DFT results

PdNb4Se8 (P6_3/mmc, hexagonal) by r²SCAN → interband ε2 (0.5 eV) 35, interband ε2 (0.75 eV) 24, interband ε2 (1 eV) 15, interband ε2 (1.25 eV) 5.6, interband ε2 (1.5 eV) 4.3, interband ε2 (2 eV) 7.4
Ca8IrAu2 (Cm, monoclinic) by r²SCAN → volume 32 Å³/atom
TiNb3Ir4 (P4/mmm, tetragonal) by r²SCAN → shear modulus 106 GPa, Young's modulus 282 GPa, Poisson ratio 0.32, density 14.6 g/cm³, hydrostatic bulk modulus 267 GPa, universal anisotropy index 0.53
SrCaAl2Si2 (P-3m1, trigonal) by r²SCAN → energy of formation -0.4 eV/atom
Y3Au2Ge4 (C2/m, monoclinic) by r²SCAN → elastic constant (C46) -10.5 GPa
C5H4O2N4 (P-1, triclinic) by r2SCAN + spin-orbit coupling → valence spin splitting 0.00 meV, valence spin splitting coefficient α 0.00 eV Å, conduction spin splitting 0.00 meV, conduction spin splitting coefficient α 0.00 eV Å
Sc6Cu5In (Cmmm, orthorhombic) by r²SCAN → reflectance (450 nm) 37 %, reflectance (550 nm) 38 %, reflectance (633 nm) 43 %, reflectance (650 nm) 44 %
Cs2HgOsF6 (C2/m, monoclinic) by r²SCAN → magnetisation 0.10 T